r²SCAN gives a neutral missing Li atom (site 3 of 3) in layered Li2MnO3 (36-atom cell) (remark: doubtful: the moment doesn't fit the electron count, so bands are partly filled on this k-mesh) a total magnetization of the cell of 0.735 μB and a maximum atom-resolved spin moment of 2.705 μB.

r²SCAN predicts that GaP (space group R-3m, rhombohedral) has a lattice parameter along the a axis of 3.841 Å and a lattice parameter c of 19.11 Å.

rev-vdW-DF2 gives a sheet of GeSb2Te4 (space group R3m) (1 layer) (remark: doubtful) an electron affinity χ of 4.37 eV.

MEAM (force field) gives the (110) face of FeMn2Ni (space group P4/mmm, tetragonal) (8.0 Å film) a γ_surf of 1.42 J/m2.

GGA-PBE gives the (11-20) face of ordered Ga0.5Al0.5N (space group P3m1, trigonal) (7.9 Å film) (remark: doubtful: it includes the strain energy of another functional's geometry) a γ_surf of 2.01 J/m2.

r²SCAN gives the (11-20) face of CCdSeZr (space group P3m1, trigonal) (6.0 Å film) a valence band maximum below the vacuum level of 3.56 eV.

GGA-PBE gives the (100) face of Au3CuSn4 (space group C2/m, monoclinic) (5.5 Å film) a work function Φ of 4.53 eV.

MACE-MPA-0 (machine-learned potential) gives a neutral missing Cd atom in ordered Cd0.5Zn0.5O (space group P3m1, trigonal) (36-atom cell, from the pure elements) a defect formation energy of 3.85 eV.